- Ba2MnTiO6 (space group R-3m, rhombohedral): hybrid DFT (HSE06) calculated bandgap 3.0 eV
- SrMgSi (space group Pnma): hybrid DFT (HSE06) calculated bandgap 0.4 eV
- MnZrS3 (space group P21/m): DFT (r2SCAN) calculated bandgap 0.7 eV
- Bi2Si2O7 (space group C2/m, monoclinic): DFT (r2SCAN) calculated bandgap 2.7 eV
- BaPdAgSb2 (space group P4/nmm, tetragonal): r²SCAN+rVV10 calculated bandgap 0.0 eV
- Eu6ReO12 (space group R-3): hybrid DFT (HSE06) calculated bandgap 0.8 eV
- C8H6BrNS2 (space group P21): r²SCAN+rVV10 calculated bandgap 3.0 eV
- K3USe4 (space group P2/c, monoclinic): r²SCAN+rVV10 calculated bandgap 1.3 eV
- AgZnCoF6 (space group Cc, monoclinic): hybrid DFT (HSE06) calculated bandgap 1.9 eV
- RbCmO2 (space group R-3m, rhombohedral): hybrid DFT (HSE06) calculated bandgap 3.8 eV
- C16H21ClNRu (space group P-1, triclinic): hybrid DFT (HSE06) calculated bandgap 2.1 eV
- Ba10CuRu4O20 (space group I4/m, tetragonal): r²SCAN+U calculated bandgap 0.2 eV
- ZrGeTe3 (space group Pnma): r²SCAN+rVV10 calculated bandgap 0.2 eV
- monoclinic V2O3: GW (G₀W₀@HSE06) calculated bandgap 2.2 eV [observed: optical gap = 0.66 eV (monoclinic, low-temperature insulating phase)]
- La5AsP4 (space group Immm, orthorhombic): hybrid DFT (HSE06) calculated bandgap 0.1 eV
- C13H15N3O2 (space group P21/m): r²SCAN+rVV10 calculated bandgap 1.7 eV
- Ag2CdGeTe3Se (space group Cm, monoclinic): r²SCAN+rVV10 calculated bandgap 0.2 eV
- Ce3PN5 (space group I4/mcm, tetragonal): hybrid DFT (HSE06) calculated bandgap 0.2 eV
- K2PbCoCl6 (space group P-1, triclinic): hybrid DFT (HSE06) calculated bandgap 3.7 eV
- RbGaTe (space group Cmcm, orthorhombic): hybrid DFT (HSE06) calculated bandgap 0.0 eV
- Tl2NpPuS4 (space group P2/m, monoclinic): r²SCAN+rVV10 calculated bandgap 0.3 eV
- C12H11BrN2O (space group P-1): hybrid DFT (HSE06) calculated bandgap 2.9 eV
- C13H18N4S (space group P-1, triclinic): hybrid DFT (HSE06) calculated bandgap 4.7 eV
- Rb2NaUCl8 (space group P2/m, monoclinic): hybrid DFT (HSE06) calculated bandgap 2.3 eV